DFT results

We ran r2SCAN+rVV10 on brownmillerite In2Sr2O5 [Ima2, No. 46] and found that its computed band gap is 1.42 eV.
When AgAuCl4 [C2/c] is calculated with hybrid DFT (HSE06), the computed band gap is 1.72 eV.
We ran r2SCAN+rVV10 on orthorhombic Ti4La3O12 [Amm2, No. 38] and found that its computed band gap is 0.00 eV.
When tetragonal CaRbSb [P4/nmm, No. 129] is calculated with DD-r2SCANH with spin-orbit coupling, the computed band gap is 2.73 eV.